PET-OMat-S (machine-learned potential) run on orthorhombic MgHg2SSe2 in No. 36, (010) slab, 3.6 Å thick film finished: surface energy γ = 0.19 J/m²
r2SCAN meta-GGA run on tetragonal Y2NiAl4Si2 in No. 139, (001) slab, 9.5 Å thick film finished: surface energy γ = 1.23 J/m²